DFT results

Cu in Fm-3m, adsorbed atomic Br on the (111) surface, unreconstructed, with the A step (close-packed, with a square microfacet), on the vicinal (557) surface with terraces 12.4 Å wide, one Br per 7.6 Å of step, with Br in the terrace's middle, in an fcc hollow, bonded to 3 Cu of the terrace by DFT (PBEsol) (remark: converged only to about 0.04 eV) => work function minus that of the bare surface 0.00 eV